Q: What does r²SCAN give for orthorhombic Be₃Ge₂SiAs₆ (Fdd2)?
A: The shear modulus is 60 GPa and the Young's modulus is 144 GPa.

Task: estimate the r²SCAN result for tetragonal Ti₂RuCu₂ (I4/mmm).
Answer: shear modulus 81 GPa and Young's modulus 212 GPa

Task: estimate the r²SCAN result for hexagonal LaPd₃Si₂ (P6/mmm).
Answer: shear modulus 44 GPa and Young's modulus 120 GPa

Q: What does r²SCAN give for BiSc2O2 (I4/mmm)?
A: The shear modulus is 36 GPa and the Young's modulus is 94 GPa.

Task: estimate the r²SCAN result for cubic HfNb₃C₃ (Pm3̄m).
Answer: shear modulus 106 GPa and Young's modulus 280 GPa

Task: estimate the r²SCAN result for orthorhombic CeGdO₃F (Cmme).
Answer: shear modulus 69 GPa and Young's modulus 182 GPa

Q: What does r2SCAN+rVV10 give for triclinic Ir₈As₈Te₃Se₅ (P1)?
A: The shear modulus is 97 GPa and the Young's modulus is 241 GPa.

Q: What does r²SCAN give for TiTcSi (Pnma)?
A: The shear modulus is 105 GPa and the Young's modulus is 269 GPa.